DFT results

Task: estimate the DFT (PBEsol) result for a (11-20) film of LiSn2As2 (about 8 Å thick, with Al for the outermost Sn).
Answer: WF 4.58 eV

Q: What does DFT (PBE) give for a ScP(11-20) slab (P6<sub>3</sub>/mmc) (film thickness 9.2 Å)?
A: The WF is 3.89 eV.

Task: estimate the PBE+D3 result for a Ga<sub>2</sub>InAsSb<sub>2</sub>(100) slab (I-4m2) (film thickness 8.3 Å).
Answer: WF 4.30 eV

Q: What does DFT (PBE) give for a TiRuAgAl(110) slab (F-43m) (film thickness 8.9 Å)?
A: The WF is 4.44 eV.